Computed values

Calculations on the reaction AlH(Cp)* → AlH* + (Cp)* on Al/Cu-terminated θ-CuAl2(101) with optB88-vdW//rev-vdW-DF2 (remark: this method puts whole depositions too far uphill) yield an energy change of the surface reaction, each species adsorbed on its own of 0.28 eV.
Calculations on a 3-atom Ni cluster on Mo(110), with half a layer of O in threefold hollows (2×1) (lowest form found, including any reaction with the surface) with RPBE (remark: the same calculation in r2SCAN+rVV10 missed its lab check; it reacts with the surface, and a lower structure may well be missing) yield an E_b/n relative to isolated adatoms (positive = attractive) of 0.27 eV, a formation energy per atom with respect to bulk metal of 0.70 eV and an E_bind per atom, free-atom reference (positive = stable) of 3.44 eV.
With LDA, we obtain for the polar Pca2₁ phase of HfO₂ with 3.12 cat.% Y and 3.12 cat.% V (fully relaxed, one Hf₃₀YVO₆₄ SQS, uniform switching through the tetragonal P4_2/nmc structure) (remark: the same calculation in r2SCAN+rVV10 missed its lab check; the tetragonal structure is distorted; real films switch at far lower fields) a forward intrinsic coercive field (maximum-slope estimate from the switching path) of 17.5 MV/cm and an intrinsic coercive field from the maximum slope of the switching path, backward of 15.3 MV/cm.
With HSE06 on r²SCAN geometries, we obtain for a Zn atom (bonded to 4 O; 3.20 Å from the defect) at interstitial H (charge -1; as H on metal; nearest metals Zn at 1.6 Å, Zn at 1.8 Å, Ga at 2.9 Å, Zn at 3.2 Å and Zn at 3.3 Å) in amorphous Ga-Zn-O with Ga:Zn = 1:1 (remark: such values missed their lab check; a learned potential made the glass; usually not the lowest form at this charge) an electric quadrupole interaction constant C_Q(⁶⁷Zn) of 18.4 MHz.
Calculations on Cl occupying the oxygen site in a-Ga₂O₃ (averaged over sites) with HSE06 (relaxed in HSE06) (remark: a learned potential made the glass; not checked against measurements) yield a ΔE_rxn of O vacancy filling (½Cl₂ reference, charge 0 → +1, E_F = E_C, negative when favored) of -0.32 eV.
With harmonic transition-state theory on optB88-vdW//rev-vdW-DF2, we obtain for the reaction SiF* + H* → HF* + Si* on Ir(100) (remark: the same calculation in rev-vdW-DF2 missed its lab check on barriers) a lg(k_f/s⁻¹) at 200 °C, site-normalised, unit coverages of -11.3, a lg(k_f/s⁻¹) at 300 °C, site-normalised, unit coverages of -7.0, a lg(k_f/s⁻¹) at 400 °C, site-normalised, unit coverages of -4.0 and a log10 of the site-normalized backward rate constant in s⁻¹ at unit coverages, 300 °C of 9.6.
With RPBE on rescaled PBEsol geometries, we obtain for the step running along the [11̄0] direction on the (110) facet of cubic tungsten in #229 (1 ML high, unreconstructed) (remark: not checked against measurements; not resolved from the numerical error) a prefactor A of the repulsive energy per unit length A/w² between steps a distance w apart of -140 meV Å.
With HSE06-D3//r²SCAN+rVV10, we obtain for OH adsorbed on AlN(10-10), with one OH on each top Al and one H on each top N (coverage 1.08 per nm², reacted: OH2 (with H from the surface, unbound)) (remark: not checked against measurements; the surface is metastable, as it has a lower form; other products may be lower) an energy of reactive adsorption from the gas phase, negative for exothermic adsorption of -0.87 eV.
With r²SCAN molecular dynamics, we obtain for the recoil ejection of O from the surface of bare monoclinic HfO2(-111) (kick 50° from the outward normal at a random open azimuth to the O atom, which has 2 O-Hf bonds to the surface and is outermost, 1.31 nm² cell at 0 K, one trajectory after a recoil of 16.11 eV) a ΔE_pot at 5.99 fs of 2.92 eV, a ΔE_pot at 13.85 fs of 7.11 eV, a ΔE_pot at 22.92 fs of 8.20 eV, a ΔE_pot at 33.45 fs of 8.75 eV, a ΔE_pot at 45.4 fs of 9.31 eV and a ΔE_pot at 59.94 fs of 9.74 eV.
With r²SCAN+rVV10, we obtain for polar orthorhombic (Pca21) ZrO2 with Y on 3.12% of the cation sites, Gd on 3.12% of the cation sites and compensating vacancies on 1.56% of the O sites (stress-free, one quasi-random Zr30YGdO63 cell) a volume per cation of 34.29 Å^3 and a d_polar, anion average, referenced to fluorite sites of 0.270 Å.
With r2SCAN, we obtain for an O vacancy with added N near the interface of amorphous HfO2 on amorphous InGaZn4O7 (2.7 Å into the amorphous InGaZn4O7 from interface 1) (remark: one site in one model; includes a wider rearrangement of the stack; a lower state of another sort isn't counted; a lower structure may be missing; the passivant doesn't stay bonded at the defect; an unsure charge correction; its depth differs with its charge; not checked against measurements) a passivation energy with respect to molecular N₂ for E_F at midgap of amorphous InGaZn₄O₇ (exothermic < 0) of 0.74 eV and a passivation reaction energy with NH₃ as source and 3/2 H₂ as by-product, E_F at mid-gap of amorphous InGaZn₄O₇ (negative if exothermic) of 1.73 eV.
Calculations on gaseous GaCl2I (name: dichloroiodogallium) with G0W0@ωB97X-D3(BJ)//ωB97X-D3(BJ) yield an E_B of occupied level 1 (numbered from the HOMO, degenerate levels grouped) of 10.6 eV.
With binary-encounter-Bethe (BEB) theory on G0W0 levels//ωB97X-D3(BJ), we obtain for gaseous Ge2 (name: digermanium) (remark: not checked against measurements) a total ionization cross section at an incident electron energy of 50 eV of 9.47 Å², a total ionization cross section at an incident electron energy of 70 eV of 8.82 Å², a total ionization cross section at an incident electron energy of 100 eV of 7.71 Å², a total ionization cross section at an incident electron energy of 200 eV of 5.28 Å², a total ionization cross section at an incident electron energy of 500 eV of 2.77 Å² and a total ionization cross section at an incident electron energy of 1000 eV of 1.61 Å².
With r2SCAN, we obtain for a substitutional iridium impurity at the titanium site in rhombohedral barium titanate (remark: the spin is unsure) a number of unpaired electrons in the -1 charge state of 0.0, an on-site magnetic moment of Ir in the +4 charge state, integrated over the PAW sphere of 0.55 μ_B, an on-site magnetic moment of Ir in the +3 charge state, integrated over the PAW sphere of 0.96 μ_B, an on-site magnetic moment of Ir in the +2 charge state, integrated over the PAW sphere of 1.48 μ_B, an on-site magnetic moment of Ir in the +1 charge state, integrated over the PAW sphere of 1.08 μ_B and an on-site magnetic moment of Ir in the 0 charge state, integrated over the PAW sphere of 0.59 μ_B.
Calculations on the entrance-channel complex of gas-phase protonolysis, WOF₄ + CH₃C(O)OH → WO(CH₃C(O)O)F₃ + HF (2S+1 = 1) with r²SCAN-D4//ωB97X-D3(BJ) (remark: not checked against measurements) yield a H − H(separated reactants) at 298 K of -96.1 kJ/mol.
With r²SCAN+rVV10, we obtain for one Nb atom on free-standing monolayer 1H-MoS2 with Nb in place of one Mo (at the transition state for crossing the sheet) a vertical distance from the sheet midplane of 0.71 Å, an atoms-in-molecules (AIM) charge on Nb of 1.44 e, a Hirshfeld spin population of Nb, N↑ − N↓ of 0.00 μ_B, a net spin moment of 0.0 μ_B, a closest Nb–S distance of 2.26 Å and a closest Nb–Mo distance of 2.48 Å.
With PBEsol on HSE06 geometries, we obtain for interstitial fluorine neighboring a substitutional beryllium impurity at the silicon site in 4H-silicon carbide (4H polytype, charge 0, spin 1/2, on the hexagonal site of Si, about Cs symmetry, nucleus: F with 1 C at 1.48 Å and 1 Be at 1.52 Å, part of the defect, 2.29 Å from the atom with the most spin) a net spin within the atom's Voronoi cell of 0.032 electrons.
With DD-RSH-CAM, we obtain for Ce on W's site in WO3 in P21/c (remark: less sure for a partly filled d or f shell; not checked against measurements) a charge-state transition level (0/-2) referenced to the VBM of 2.03 eV and a charge-state transition level (0/-2) under the CBM of 1.83 eV.
Calculations on a gallium-on-phosphorus antisite in zincblende gallium phosphide in #216 (total spin moment of 3 μB in the +1 charge state and 2 μB in the 0 charge state) with HSE06 (remark: the spin is unsure; such barriers missed their lab check, and real ones can be far lower) yield a Marcus barrier for electron capture in charge state +1 of 1.87 eV, a classical h⁺ capture barrier (CCD curve crossing, q_initial = 0) of 0.03 eV and a Marcus activation energy for hole capture by the defect in charge state 0 of 0.02 eV.
With r²SCAN+rVV10, we obtain for the ligand transfer F* + PCl3 → Cl* + PFCl2, which hands Cl to a top Si atom (originally bonded to 3 O and 1 F) on α-cristobalite SiO2(101) with 4.9 F per nm² (1.63 nm² cell) a zero-point correction to the activation barrier from the adsorbed state of -0.03 eV, a zero-point vibrational energy correction to the TS energy, with separated reactants as the zero of energy of -0.02 eV, a zero-point vibrational energy correction to the adsorption energy before reaction of 0.01 eV and a ZPVE correction to ΔE_rxn (separated products relative to separated reactants) of -0.01 eV.
Calculations on a single Hf adatom at an A step (with a square microfacet) of Ni(111) with r²SCAN+rVV10 (remark: this method missed its lab check on metal adatoms) yield a step-foot adsorption energy, E_ads = E(slab+atom) − E(slab) − E(atom) of -7.624 eV.
With r²SCAN+rVV10 on rescaled rev-vdW-DF2 geometries, we obtain for near-surface diffusion of atomic C into the Ti(0001) slab (C coverage 1.9 atoms/nm², from the most stable surface site to the most stable subsurface site up to 2.15 Å deep) (remark: the same calculation in rev-vdW-DF2 missed its lab check; magnetic, but relaxed without spin) an overall activation energy (no ZPE) of 0.18 eV.
With r2SCAN, we obtain for zinc on the silicon site near the interface of a-SiO₂ on a-InGaZnO₄ (4-coordinated site (all O) in amorphous SiO₂, 1.0 Å away from interface 1) (remark: one site in one model; includes a wider rearrangement of the stack; involves a charge at which the stack's own anions bond to each other; not converged with the cell's size; the same calculation in HSE06 missed its lab check) a U_eff (q = +1) of 1.04 eV and a U_eff (q = 0) of -0.95 eV.
With PBEsol on r²SCAN geometries, we obtain for an O vacancy (4.4 Å into the monoclinic HfO2(010) from the electrode's outer plane; nearest its centre are Hf at 2.0 Å, Hf at 2.0 Å and Hf at 2.1 Å) in a stack of TiN(001)/HfO₂(010)/TiN(001) heterostructure with HfO₂ in the monoclinic phase (remark: atoms' shifts narrowly missed their lab check; one small model of the interface; the stack has a lower, rebuilt form) an initial-state O 1s shift from the defect for the 3rd highest-valued of 3 atom sorts at 2.6 Å from the defect's centre, averaged over 2 atoms of -0.04 eV, a ground-state (initial-state) O 1s binding-energy shift due to the defect, averaged over 2 atoms 2.6 Å from the defect's centre, 2nd highest in value of the 3 sorts at that distance of 0.10 eV, an initial-state O 1s core-electron binding energy shift (ΔCEBE) induced by the defect on one atom lying 2.6 Å from its centre, the highest in value of 3 classes at that radius of 0.19 eV, a defect-induced initial-state O 1s binding-energy shift for one atom 2.8 Å from the defect center (lower-valued of 2 site types at that distance) of -0.16 eV, an initial-state contribution to the defect-induced O 1s binding-energy shift ΔE_B of an individual atom 2.8 Å from the defect center (algebraically higher of 2 distinct shifts at that distance) of -0.05 eV and a change in initial-state O 1s binding energy caused by the defect at one atom 3.5 Å from its centre of -0.08 eV.
Calculations on the gas-phase ligand exchange IrCp(CO)2 + Al(CH3)3 → Ir(CH3)(CO)2 + Al(CH3)2Cp with ωB97X-D3(BJ) yield a Δ_rS(298 K, 1 bar) of 19.4 J/(mol K).
Calculations on indium interstitial migration in hexagonal zirconium diboride in #191 with r2SCAN (remark: not checked against measurements; a lower path may be missing) yield a migration barrier within the (001) plane of 4.02 eV.
Calculations on the first intermediate in the aqueous cleavage of the Si-O bond of Si(NH2)2(OH)-OSiH3 (a cluster model of silicon oxynitride) by H2F3⁻ (3 further explicit waters, etchant at 1 mol/L, associative path; at this point: adduct) with B3LYP-D4/C-PCM yield a silicon–oxygen separation along the bond to the leaving group of 1.670 Å, a Si–F bond distance (new bond) of 1.725 Å and a bond angle between the newly attached and departing groups of 93 degrees.
With PBEsol + defect scattering theory, we obtain for a niobium-site vacancy neighboring interstitial carbon in hexagonal niobium disilicide in #180 (in a hole beside the vacant site) (remark: not checked against measurements) an isotropic average of the dilute-limit defect resistivity per at.% of 82.9 μΩ cm per at.%.
Calculations on one triplet O2 molecule in non-crystalline SiOₓ of composition x = 1.5 (Si₄₄O₆₆ cell) (most stable site in a single supercell, center 2.99 Å from the nearest unperturbed host atom, shortest guest–host distance d(O–O) = 2.99 Å, static) with r²SCAN+rVV10 (remark: the glass is a bond-switching model; the search can miss sites where the gas takes an electron or reacts) yield an ω_harm of the guest (highest mode, fixed host) of 1630 1/cm, a guest harm. vib. freq. (2nd highest, glass fixed) of 110 1/cm, a 3rd highest guest harmonic frequency in the frozen-host approximation of 80 1/cm, a guest harm. vib. freq. (4th highest, glass fixed) of 70 1/cm and a guest harm. vib. freq. (5th highest, glass fixed) of 60 1/cm.
Calculations on the etch step *In + *OH + HBr(g) → *In-Br + H2O(g) (HBr turning OH into H2O, with its Br going to In; once the site has reacted with 1 HBr) on bare amorphous InGaZnO4 (1.16 nm² cell) with RPBE//r²SCAN+rVV10 (remark: not checked against measurements; one patch of a glass that a learned potential made; other bonds change too; the path doesn't form the gaseous product; the reference surface relaxed to a lower form) yield an E_TS − E_products(ads) of 1.41 eV.
Calculations on fcc Cu with interstitial B at its Σ5 (210)[001] symmetric tilt grain boundary (0.14 nm² of GB area per B atom, stretched perpendicular to the GB plane at 0 K, in-plane lattice parameters fixed, bicrystal of 30 sites, 3.6 Å minimum width, GBs 12 Å apart, strain measured from the undoped bicrystal length, tension taken as positive) with PBEsol yield a σ_nn(ε = 0%) of -4.1 GPa, a σ_nn(ε = 3%) of 2.8 GPa, a σ_nn(ε = 6%) of 8.6 GPa, a σ_nn(ε = 9%) of 13.3 GPa, a σ_nn(ε = 12%) of 16.7 GPa and a σ_nn(ε = 15%) of 18.9 GPa.
Calculations on substitutional Mn on the Ni site at the Σ5(210)[001] symmetric tilt grain boundary of CsCl-type NiAl (1.36 solutes per nm² of boundary) with r2SCAN yield a shortest Mn-Ni contact of 2.42 Å, a shortest Mn-Al contact of 2.53 Å, an increase in normal expansion over the pure, solute-free grain boundary of 0.06 Å and a μ(Mn solute) of 3.47 μ_B.